Computed values

Compound, Symmetry, Method, Fractional change in magnetic moment per fractional change in volume, Bulk modulus B [GPa]
intermetallic NbCoRhZn, "F-43m, cubic", DFT-r2SCAN, 1.31, 200
intermetallic Y5Ir, "C2/m, monoclinic", DFT-r2SCAN, 3.83, 46.9
intermetallic HfMoMn4, "F-43m, cubic", DFT-r2SCAN, 1.37, 110
Y5Fe2B6, R-3m, DFT-r2SCAN, 3.52, 76.1